Calculated properties

Zn2Cu3 in Fdd2; r2SCAN; nearest neighbours (Cu–Zn): 2.48 Å
Bi2Ba3Se6 in C2/m; r2SCAN+rVV10; nearest neighbours (Bi–Se): 2.70 Å; nearest neighbours (Ba–Se): 3.10 Å